Simulation summary

- Pb<sub>2</sub>ZrTiO<sub>6</sub> (PZT 50/50) (P4mm, No. 99): r2SCAN highest sound speed in any direction 5.68 km/s, lowest sound speed in any direction 2.05 km/s